Computed values

According to DD-RSH-CAM, a Pt dopant on a Be site in bromellite (beryllium monoxide) (remark: a further charge may be stable) has a lowest stable charge of -4 e.
At the DD-RSH-CAM level, interstitial As in galena (PbS) (Fm-3m) (remark: a lower state may be missing; a further charge may be stable; this method missed its lab check) shows a lowest stable charge of -1 e.
At the r2SCAN with HSE06 band edges level, an Ir dopant on a Zn site in ordered ZnSe0.25S0.75 (P-43m, #215) (an ordered alloy) (remark: a charge may not be stable) shows a lowest stable charge of -2 e.
According to DFT-HSE06, Ir on Al's site in Al8SbAs7 (F-43m) (an ordered alloy, on the 16e site with 3 As + 1 Sb neighbours at a mean 2.49 Å) has a lowest stable charge of -1 e.
At the r2SCAN with HSE06 band edges level, a Co dopant on a B site in Al7BN8 (Cm, #8) (an ordered alloy) (remark: the carriers may be the host's own; a charge may not be stable; this method missed its lab check) shows a lowest stable charge of -2 e.
At the DFT-HSE06 level, Mn on Ta's site in Ta3N5 (Cmcm) (on the 8f site with 6 N neighbours at a mean 2.09 Å) (remark: a lower state may be missing; a further charge may be stable; this method missed its lab check) shows a lowest stable charge of -2 e.
At the DD-RSH-CAM level, Fe in an interstitial position in lead zirconate titanate 50/50 (R3m, #160) (remark: a lower state may be missing; a further charge may be stable; this method missed its lab check) shows a lowest stable charge of 0.00 e.
According to DD-RSH-CAM, Pt on Zn's site in MgZn7Se8 (F-43m) (an ordered alloy, on the 4b site with 4 Se neighbours at a mean 2.47 Å) (remark: a charge may not be stable) has a lowest stable charge of -2 e.
According to DFT-HSE06, P on Si's site in beta-Si3N4 (P63/m) (remark: a charge may not be stable; the carriers may be the host's own; this method missed its lab check) has a lowest stable charge of -5 e.